formula & case & theory & remark & oxygen-17 quadrupolar coupling C_Q [MHz] \\
\hline
a-InGaZnO$_4$ obtained at a quenching rate of 270 K ps⁻¹ & O atom (bonded to 1 In, 1 Ga and 1 Zn; 3.40 Å from the defect) at interstitial H (charge -1; as a hydroxyl; nearest metals Ga at 2.2 Å, Ga at 2.3 Å, Ga at 2.6 Å, Zn at 2.7 Å and Ga at 2.8 Å) & LAK on r2SCAN geometries & such values missed their lab check; a learned potential made the glass; metals trap two of the electrons, and in HSE06 such forms are almost never as stable as charge +1; includes a lasting rearrangement of the glass & 4.72 \\